Computed values

Within HSE06+BSE, a two-dimensional crystal of PtSSe (#166) (1 layer) is found to have a binding energy E_bind of the lowest momentum-direct exciton of 0.598 eV and a spectral position of the lowest-energy bright exciton of 1.868 eV.